MnMo2W (space group F-43m) by vdW-DF3-opt2 → lowest optical phonon frequency at Γ (imaginary shown as negative) 131.0 1/cm
Cd5SSe2Te2 (space group R3m) by r²SCAN → lowest optical phonon frequency at Γ (imaginary shown as negative) 18.56 1/cm
Ga5P3Sb2 (space group R3m), +2% biaxial strain in the (11-20) plane by GGA-PBEsol → lowest optical phonon frequency at Γ (imaginary shown as negative) 37.83 1/cm
SnCdPb2Se4 (space group R3m), +1.6% uniaxial strain along [0001] by MACE-MPA-0 (machine-learned potential) → lowest optical phonon frequency at Γ (imaginary shown as negative) 35.70 1/cm